Simulation summary

Mo₂TlO₂Cl₇ (Pmmn) / HSE06 / calculated Eg (1L): 2.53 eV